optB88-vdW on rev-vdW-DF2 geometries predicts that an ordered monolayer of the phosphonic acid C6H2F5O3P (R-PO(OH)2 → RPO3H* + ½ H2, R = pentafluorophenyl) on (111) face of bare copper (2.6 molecules/nm², 1 per cell) (remark: not checked against measurements) has an average reaction energy per adsorbate (uncoated surface and gas as reference, negative = favourable) of -1.57 eV.